Simulation summary

Formula	Symmetry	Theory	Density [g/cm³]	Energy above competing phases [meV/atom]
ZnCoAl₄O₈	F-43m, no. 216	r²SCAN+U	4.51	1